Computed values

With DFT-PBEsol, we obtain for AgLaSeTe (No. 166) (remark: without LO-TO splitting) a highest-frequency Γ mode without LO–TO splitting of 177 cm^-1.